SnCrO₄ (100) surface in I-4m2, 3.8 Å thin film
functional: r2SCAN+rVV10
E_vac − E_CBM: 6.03 eV

Ruddlesden-Popper strontium orthotitanate (100) surface, 3.9 Å thin film
functional: HISS
E_vac − E_CBM: 0.94 eV

Ga₄InP₄As (010) surface in Cm, 3.9 Å thin film
functional: r²SCAN
E_vac − E_CBM: 3.60 eV

Mo₂S₂SeTe in Pm, two-dimensional structure, 4 monolayers
functional: r2SCAN+D3(BJ)
remark: doubtful
E_vac − E_CBM: 3.82 eV

BiTl₅Te₄, (110) slab, ~9 Å thick, indexed on the ordered crystal's axes, outermost Tl replaced by Rb
functional: HSE
E_vac − E_CBM: 2.62 eV

ZnInNO in Pca21, (100) surface, 5.9 Å film
functional: r²SCAN
E_vac − E_CBM: 4.30 eV

LaBS3 in P21/m, (100) surface, 20.1 Å film
functional: TASK
E_vac − E_CBM: 3.27 eV

ordered HfS₀.₅Se₁.₅ in Pmn2₁, two-dimensional structure, 3 monolayers
functional: rVV10
remark: doubtful
E_vac − E_CBM: 5.14 eV

ZnCaSrAs₂ (010) surface in Cmc2₁, 8.2 Å thin film
functional: GGA-PBEsol
E_vac − E_CBM: 2.13 eV

CoO₈Cl₂ in R-3, two-dimensional structure, 2 monolayers
functional: r²SCAN
E_vac − E_CBM: 5.95 eV

SnGeSb4Te8 in C2/m, sheet, 2 layers
functional: rev-vdW-DF2
E_vac − E_CBM: 4.45 eV

SiO2, (10-11) film, about 14 Å thick
functional: WC
E_vac − E_CBM: 4.44 eV

lead metastannate (11-20) surface in R-3, 8.2 Å thin film
functional: LDA
E_vac − E_CBM: 3.80 eV

Ge₂Sb₂SeTe₄ (010) surface in Cm, 11.8 Å thin film
functional: r²SCAN
E_vac − E_CBM: 3.94 eV

TlHClBr (010) surface in Cm, 12.5 Å thin film
functional: HISS
E_vac − E_CBM: 2.21 eV

Sn₃As₂S₆ (10-11) surface in P-3, 4.4 Å thin film
functional: r²SCAN
E_vac − E_CBM: 4.00 eV

sodium cyanamide (100) surface in C2/m, 9.5 Å thin film
functional: LDA
E_vac − E_CBM: 2.13 eV

AlGaAsSb (010) surface in Pmm2, 14.6 Å thin film
functional: r²SCAN
E_vac − E_CBM: 4.16 eV

ordered Cd₀.₈Hg₀.₂Te (100) surface in I-4m2, 4.6 Å thin film
functional: GGA-PBEsol
E_vac − E_CBM: 3.64 eV

Mg3S2Se in Immm, (010) surface, 7.9 Å film
functional: r²SCAN
E_vac − E_CBM: 2.61 eV

cadmium cyanamide (11-20) surface in R-3m, 15.9 Å thin film
functional: LDA
E_vac − E_CBM: 3.17 eV

Fr2KAlCl6 in Fm-3m, (110) surface, 11.2 Å film
functional: r²SCAN
E_vac − E_CBM: 1.88 eV

ZnRbP (11-20) surface in P6₃/mmc, 8.1 Å thin film
functional: optPBE-vdW
E_vac − E_CBM: 2.49 eV

PtTeCl₂, neutral tellurium antisite on the platinum site in a sheet, 32-atom host supercell
functional: r2SCAN+D3(BJ)-ATM
E_vac − E_CBM: 5.21 eV